compound & symmetry & system & method & surface energy σ [J m⁻²] \\
\hline
cubic Sr$_{3}$NaSiS$_{3}$ & I-43m, cubic & (100) surface & r2SCAN meta-GGA & 0.36 \\